Calculated properties

- amorphous InGaO_x (In/Ga = 2/1), In atom (bonded to 6 O; 2.76 Å from the defect) at two interstitial H from a split H2 (charge 0; as one H on metal and a hydroxyl; the metals nearest to either H are In at 1.7 Å, Ga at 2.5 Å, In at 2.7 Å, In at 2.8 Å and In at 3.0 Å): LAK on r²SCAN geometries (remark: such values missed their lab check, which had only other elements; a learned potential made the glass) C_Q (e²qQ/h) of ¹¹⁵In -254 MHz
- amorphous In-Zn oxide (In:Zn = 2:1), In atom (bonded to 5 O at 2.05 to 2.34 Å), defect-free, quenched sample 8: HSE06 on r²SCAN geometries (remark: such values missed their lab check, which had only other elements; a learned potential made the glass) C_Q (e²qQ/h) of ¹¹⁵In -260 MHz
- amorphous In-Zn oxide (In:Zn = 5:1), In atom (bonded to 5 O; to 6 O without the defect; 2.63 Å from the defect) at an O vacancy (charge +2; the missing O was bonded to 3 In; nearest metals In at 2.5 Å, In at 2.6 Å, In at 2.6 Å, In at 3.4 Å and In at 3.4 Å): r²SCAN (remark: such values missed their lab check, which had only other elements; a learned potential made the glass) C_Q (e²qQ/h) of ¹¹⁵In 380 MHz, quadrupolar asymmetry parameter ηQ 0.31